| compound | space group | method | volume [Å³/atom] |
|---|---|---|---|
| orthorhombic NbSr2N3 | Cmc21, No. 36 | DFT-r2SCAN | 18.8 |